DFT results

Crystal	System	Method	Instantaneous E_k of Ru in the surface-normal direction at 13.74 fs [eV]	Instantaneous E_k of Ru in the surface-normal direction at 25.51 fs [eV]	Instantaneous E_k of Ru in the surface-normal direction at 40.89 fs [eV]	Instantaneous E_k of Ru in the surface-normal direction at 58.16 fs [eV]	Instantaneous E_k of Ru in the surface-normal direction at 76.16 fs [eV]	Instantaneous E_k of Ru in the surface-normal direction at 97.16 fs [eV]
initially clean Ru(0001) surface with O at a coverage of 4.0 × 10¹⁴ cm⁻²	recoil ejection of Ru from the surface, θ = 0° kick along the outward normal to Ru, 9.804 eV, anchored by 9 Ru-Ru and 1 Ru-O bonds, 1.13 Å below the highest atom, 0.76 nm² cell, 0 K, single trajectory	r2SCAN molecular dynamics	8.20	6.88	5.63	4.16	3.01	2.07